Simulation summary

An In atom (bonded to 5 O at 2.04 to 2.32 Å; 3.2 Å from the defect's centre; 0.9 Å into the amorphous InGaZnO4 from the interface) at an O vacancy with added N (charge +4; spin moment 1 μB; 3.4 Å into the amorphous InGaZnO4 from the interface) in a stack of amorphous Al2O3 on amorphous InGaZnO4 was studied in HSE06 (remark: one small model of the interface; includes a wider rearrangement of the stack; an unsure alignment; atoms move off their sites; the defect has rebonded away from its first site), where its In IAO charge (ground state) equals 1.27 e.